Ga$_2$ZnAu$_2$Sr in P-3m1 by r2SCAN → ω$_p$ 5.87 eV, rms Fermi velocity ⟨v_F²⟩^(1/2) 9.40 ×10⁵ m/s, λ × ρ$_0$ 14.3 ×10⁻¹⁶ Ω m², lowest Drude plasma frequency 2.09 eV, largest principal plasma frequency 7.03 eV, ρλ product along the best axis 10.2 ×10⁻¹⁶ Ω m²
Zn$_7$Au$_2$Ag$_2$ in C2/m by r2SCAN → ω$_p$ 7.74 eV, rms Fermi velocity ⟨v_F²⟩^(1/2) 12.5 ×10⁵ m/s, λ × ρ$_0$ 10.7 ×10⁻¹⁶ Ω m², lowest Drude plasma frequency 7.18 eV, largest principal plasma frequency 8.09 eV, ρλ product along the best axis 10.0 ×10⁻¹⁶ Ω m²
PuInCsSe$_3$ in P2$_1$/m by r2SCAN+rVV10 → ω$_p$ 1.11 eV, rms Fermi velocity ⟨v_F²⟩^(1/2) 1.95 ×10⁵ m/s, λ × ρ$_0$ 125 ×10⁻¹⁶ Ω m², lowest Drude plasma frequency 0.13 eV, largest principal plasma frequency 1.88 eV, ρλ product along the best axis 45.8 ×10⁻¹⁶ Ω m²
Mo$_6$SrTe$_6$ in P-6 by r2SCAN+rVV10 → ω$_p$ 1.60 eV, rms Fermi velocity ⟨v_F²⟩^(1/2) 4.04 ×10⁵ m/s, λ × ρ$_0$ 112 ×10⁻¹⁶ Ω m², lowest Drude plasma frequency 0.27 eV, largest principal plasma frequency 2.74 eV, ρλ product along the best axis 41.8 ×10⁻¹⁶ Ω m²
PaHg$_2$Br$_5$ in I4/mmm by r2SCAN+rVV10 → ω$_p$ 1.88 eV, rms Fermi velocity ⟨v_F²⟩^(1/2) 2.04 ×10⁵ m/s, λ × ρ$_0$ 83.8 ×10⁻¹⁶ Ω m², lowest Drude plasma frequency 0.28 eV, largest principal plasma frequency 3.22 eV, ρλ product along the best axis 30.0 ×10⁻¹⁶ Ω m²
Al$_2$Ga$_9$Zn in P4/mmm by r2SCAN → ω$_p$ 11.08 eV, rms Fermi velocity ⟨v_F²⟩^(1/2) 14.6 ×10⁵ m/s, λ × ρ$_0$ 6.13 ×10⁻¹⁶ Ω m², lowest Drude plasma frequency 10.77 eV, largest principal plasma frequency 11.67 eV, ρλ product along the best axis 5.53 ×10⁻¹⁶ Ω m²
Co$_8$LaP$_5$ in Pmmn by r2SCAN → ω$_p$ 1.39 eV, rms Fermi velocity ⟨v_F²⟩^(1/2) 1.52 ×10⁵ m/s, λ × ρ$_0$ 43.4 ×10⁻¹⁶ Ω m², lowest Drude plasma frequency 0.38 eV, largest principal plasma frequency 2.05 eV, ρλ product along the best axis 21.1 ×10⁻¹⁶ Ω m²
RbP in Pnma by r2SCAN+rVV10 → ω$_p$ 3.22 eV, rms Fermi velocity ⟨v_F²⟩^(1/2) 6.72 ×10⁵ m/s, λ × ρ$_0$ 36.0 ×10⁻¹⁶ Ω m², lowest Drude plasma frequency 0.33 eV, largest principal plasma frequency 5.43 eV, ρλ product along the best axis 13.6 ×10⁻¹⁶ Ω m²
NiCo$_5$Mg$_2$B$_2$ in P4/mbm by r2SCAN → ω$_p$ 2.56 eV, rms Fermi velocity ⟨v_F²⟩^(1/2) 2.25 ×10⁵ m/s, λ × ρ$_0$ 21.9 ×10⁻¹⁶ Ω m², lowest Drude plasma frequency 1.73 eV, largest principal plasma frequency 3.70 eV, ρλ product along the best axis 11.0 ×10⁻¹⁶ Ω m²
In$_2$CuIr in Amm2 by r2SCAN → ω$_p$ 5.68 eV, rms Fermi velocity ⟨v_F²⟩^(1/2) 6.85 ×10⁵ m/s, λ × ρ$_0$ 12.1 ×10⁻¹⁶ Ω m², lowest Drude plasma frequency 3.79 eV, largest principal plasma frequency 7.82 eV, ρλ product along the best axis 6.97 ×10⁻¹⁶ Ω m²
ScZr4Ru5 in P4/mmm by r2SCAN → ω$_p$ 4.54 eV, rms Fermi velocity ⟨v_F²⟩^(1/2) 7.08 ×10⁵ m/s, λ × ρ$_0$ 18.0 ×10⁻¹⁶ Ω m², lowest Drude plasma frequency 4.01 eV, largest principal plasma frequency 4.78 eV, ρλ product along the best axis 16.0 ×10⁻¹⁶ Ω m²
ZnNiGd in P-62m by r2SCAN → ω$_p$ 2.84 eV, rms Fermi velocity ⟨v_F²⟩^(1/2) 2.83 ×10⁵ m/s, λ × ρ$_0$ 19.1 ×10⁻¹⁶ Ω m², lowest Drude plasma frequency 2.41 eV, largest principal plasma frequency 3.54 eV, ρλ product along the best axis 13.4 ×10⁻¹⁶ Ω m²
CoZr$_2$ in Immm by r2SCAN → ω$_p$ 3.75 eV, rms Fermi velocity ⟨v_F²⟩^(1/2) 3.13 ×10⁵ m/s, λ × ρ$_0$ 12.1 ×10⁻¹⁶ Ω m², lowest Drude plasma frequency 2.31 eV, largest principal plasma frequency 4.92 eV, ρλ product along the best axis 6.99 ×10⁻¹⁶ Ω m²
NdMg2 in Fd-3m by r2SCAN → ω$_p$ 3.50 eV, rms Fermi velocity ⟨v_F²⟩^(1/2) 3.63 ×10⁵ m/s, λ × ρ$_0$ 15.5 ×10⁻¹⁶ Ω m²
Sr2LaFe2O7 in I4/mmm by r2SCAN+U → ω$_p$ 2.19 eV, rms Fermi velocity ⟨v_F²⟩^(1/2) 5.58 ×10⁵ m/s, λ × ρ$_0$ 57.9 ×10⁻¹⁶ Ω m², lowest Drude plasma frequency 0.35 eV, largest principal plasma frequency 2.67 eV, ρλ product along the best axis 39.0 ×10⁻¹⁶ Ω m²
Sc2MgS in R3m by r2SCAN → ω$_p$ 2.76 eV, rms Fermi velocity ⟨v_F²⟩^(1/2) 2.92 ×10⁵ m/s, λ × ρ$_0$ 21.0 ×10⁻¹⁶ Ω m², lowest Drude plasma frequency 2.39 eV, largest principal plasma frequency 2.94 eV, ρλ product along the best axis 18.4 ×10⁻¹⁶ Ω m²
Al$_4$ZnZr$_5$ in P4/mmm by r2SCAN → ω$_p$ 4.50 eV, rms Fermi velocity ⟨v_F²⟩^(1/2) 4.45 ×10⁵ m/s, λ × ρ$_0$ 11.5 ×10⁻¹⁶ Ω m², lowest Drude plasma frequency 3.04 eV, largest principal plasma frequency 5.08 eV, ρλ product along the best axis 9.06 ×10⁻¹⁶ Ω m²
CrMo$_4$V$_8$ in C2/m by r2SCAN → ω$_p$ 4.60 eV, rms Fermi velocity ⟨v_F²⟩^(1/2) 3.27 ×10⁵ m/s, λ × ρ$_0$ 8.66 ×10⁻¹⁶ Ω m², lowest Drude plasma frequency 4.26 eV, largest principal plasma frequency 4.98 eV, ρλ product along the best axis 7.52 ×10⁻¹⁶ Ω m²
Nb$_3$S$_4$ in C2/m by r2SCAN → ω$_p$ 0.96 eV, rms Fermi velocity ⟨v_F²⟩^(1/2) 2.25 ×10⁵ m/s, λ × ρ$_0$ 137 ×10⁻¹⁶ Ω m², lowest Drude plasma frequency 0.43 eV, largest principal plasma frequency 1.30 eV, ρλ product along the best axis 78.3 ×10⁻¹⁶ Ω m²
CuPtRhNb in I-4m2 by r2SCAN → ω$_p$ 5.19 eV, rms Fermi velocity ⟨v_F²⟩^(1/2) 6.03 ×10⁵ m/s, λ × ρ$_0$ 11.3 ×10⁻¹⁶ Ω m², lowest Drude plasma frequency 4.65 eV, largest principal plasma frequency 6.12 eV, ρλ product along the best axis 8.05 ×10⁻¹⁶ Ω m²
InAuMgSc in F-43m by r2SCAN → ω$_p$ 5.62 eV, rms Fermi velocity ⟨v_F²⟩^(1/2) 9.04 ×10⁵ m/s, λ × ρ$_0$ 14.2 ×10⁻¹⁶ Ω m²
Zn$_2$Mg$_5$Sr in Immm by r2SCAN → ω$_p$ 5.70 eV, rms Fermi velocity ⟨v_F²⟩^(1/2) 8.24 ×10⁵ m/s, λ × ρ$_0$ 12.9 ×10⁻¹⁶ Ω m², lowest Drude plasma frequency 5.21 eV, largest principal plasma frequency 6.37 eV, ρλ product along the best axis 11.0 ×10⁻¹⁶ Ω m²
InZrHfC in P-3m1 by r2SCAN → ω$_p$ 3.90 eV, rms Fermi velocity ⟨v_F²⟩^(1/2) 6.47 ×10⁵ m/s, λ × ρ$_0$ 21.6 ×10⁻¹⁶ Ω m², lowest Drude plasma frequency 1.67 eV, largest principal plasma frequency 4.63 eV, ρλ product along the best axis 15.8 ×10⁻¹⁶ Ω m²
Eu2NH in R-3m by r2SCAN → ω$_p$ 1.30 eV, rms Fermi velocity ⟨v_F²⟩^(1/2) 1.12 ×10⁵ m/s, λ × ρ$_0$ 42.3 ×10⁻¹⁶ Ω m², lowest Drude plasma frequency 0.89 eV, largest principal plasma frequency 1.46 eV, ρλ product along the best axis 35.1 ×10⁻¹⁶ Ω m²